reaction ScBr* → Sc* + Br* on Sc/Si-terminated ScSi(010) (axes c < a < b)
functional: rev-vdW-DF2
Sc-Br bond length in the transition state (breaking bond): 3.69 Å
absolute value of the transition-state imaginary frequency, frozen slab: 41 cm⁻¹
net Bader charge on the adsorbate in the activated complex: -0.40 e
ZPE correction to Ea,fwd: -0.01 eV